* Mo-doped t-HfO₂ (P42/nmc) with 6.25% of cation sites substituted and 3.12% of cation sites vacant for charge compensation, fully relaxed, single Hf₂₉Mo₂O₆₄ SQS: DFT (PBEsol) (remark: not checked against measurements; the tetragonal cell is distorted, and is tetragonal only on average) shortest edge of the pseudocubic cell 5.044 Å, middle edge of the pseudocubic cell 5.068 Å, longest edge of the pseudocubic cell 5.192 Å
* monoclinic (P21/c) Hf0.5Zr0.5O2 with Sm on 12.5% of the cation sites and compensating vacancies on 3.12% of the O sites, stress-free, one quasi-random Hf14Zr14Sm4O62 cell: DFT (PBEsol) (remark: not checked against measurements) shortest edge of the pseudocubic cell 5.171 Å, middle edge of the pseudocubic cell 5.228 Å, longest edge of the pseudocubic cell 5.320 Å
* vacancy-compensated Pbcn-HfO₂ containing 6.25 at.% Gd and 6.25 at.% Sc on a cation basis with 3.12% of its O sites empty, fully relaxed, single Hf₂₈Gd₂Sc₂O₆₂ SQS: r2SCAN+rVV10 (remark: not checked against measurements) shortest edge of the pseudocubic cell 4.993 Å, middle edge of the pseudocubic cell 5.197 Å, longest edge of the pseudocubic cell 5.611 Å
* P42/nmc-phase Hf₀.₅Zr₀.₅O₂ whose cation sites are 12.5% Y and whose O sites are 3.12% vacant, the vacancies compensating the dopant, film constrained in plane to the (111) net of the polar phase, biaxially strained by 0%, own lowest-energy orientation, alloy modeled by one Hf₁₄Zr₁₄Y₄O₆₂ SQS: r2SCAN+rVV10 (remark: not checked against measurements; the tetragonal cell is distorted, and is tetragonal only on average) shortest edge of the pseudocubic cell 5.123 Å, middle edge of the pseudocubic cell 5.129 Å, longest edge of the pseudocubic cell 5.156 Å
* antipolar orthorhombic (Pbca) HfO2 with Si on 6.25% of the cation sites, with the dopants filling adjacent cation planes in turn, normal to the polar phase's c axis, Hf₃₀Si₂O₆₄ supercell, cell shape and volume relaxed to zero stress: DFT (LDA) (remark: not checked against measurements) shortest edge of the pseudocubic cell 4.940 Å, middle edge of the pseudocubic cell 4.995 Å, longest edge of the pseudocubic cell 5.187 Å
* antipolar orthorhombic Pbca ZrO₂ with a scandium cation fraction of 6.25% and a compensating oxygen-vacancy concentration of 1.56% of O sites, film constrained in plane to the (111) net of the polar phase, biaxially strained by 0%, own lowest-energy orientation, alloy modeled by one Zr₃₀Sc₂O₆₃ SQS: DFT (LDA) (remark: not checked against measurements) shortest edge of the pseudocubic cell 4.990 Å, middle edge of the pseudocubic cell 5.051 Å, longest edge of the pseudocubic cell 5.197 Å
* non-polar orthorhombic (Pbcn) HfO2 with Lu on 6.25% of the cation sites and compensating vacancies on 1.56% of the O sites, stress-free, one quasi-random Hf30Lu2O63 cell: DFT (r2SCAN) (remark: not checked against measurements) shortest edge of the pseudocubic cell 4.933 Å, middle edge of the pseudocubic cell 5.232 Å, longest edge of the pseudocubic cell 5.717 Å
* La/Mo-codoped HfO₂ in the antipolar Pbca phase, 6.25 cation% La and 3.12 cation% Mo, fully relaxed, single Hf₂₉La₂MoO₆₄ SQS: r2SCAN+rVV10 (remark: not checked against measurements) shortest edge of the pseudocubic cell 5.033 Å, middle edge of the pseudocubic cell 5.085 Å, longest edge of the pseudocubic cell 5.244 Å
* antipolar HfO₂, orthorhombic, SG 61 (Pbca), coherent with the (101) plane of the polar phase at +1% biaxial strain, in its own most stable orientation: r2SCAN+rVV10 (remark: not checked against measurements) shortest edge of the pseudocubic cell 5.015 Å, middle edge of the pseudocubic cell 5.069 Å, longest edge of the pseudocubic cell 5.243 Å
* antipolar orthorhombic (Pbca) HfO2 with Ce on 6.25% of the cation sites, clamped to the polar phase's (111) plane at +2% biaxial strain, in its own lowest orientation, one quasi-random Hf30Ce2O64 cell: r2SCAN+rVV10 (remark: not checked against measurements) shortest edge of the pseudocubic cell 5.078 Å, middle edge of the pseudocubic cell 5.110 Å, longest edge of the pseudocubic cell 5.281 Å
* Ti-doped antipolar orthorhombic Pbca ZrO₂ with 6.25% of the cation sites occupied by Ti, film constrained in plane to the (111) net of the polar phase, biaxially strained by +1%, own lowest-energy orientation, alloy modeled by one Zr₃₀Ti₂O₆₄ SQS: DFT (PBEsol) (remark: not checked against measurements) shortest edge of the pseudocubic cell 5.031 Å, middle edge of the pseudocubic cell 5.076 Å, longest edge of the pseudocubic cell 5.260 Å
* monoclinic Hf₀.₅Zr₀.₅O₂ (P21/c) alloyed with Ge at 6.25% of the metal sites, film constrained in plane to the (111) net of the polar phase, biaxially strained by -2%, own lowest-energy orientation, alloy modeled by one Hf₁₅Zr₁₅Ge₂O₆₄ SQS: DFT (LDA) (remark: not checked against measurements; the monoclinic phase is strongly distorted) shortest edge of the pseudocubic cell 4.986 Å, middle edge of the pseudocubic cell 5.093 Å, longest edge of the pseudocubic cell 5.287 Å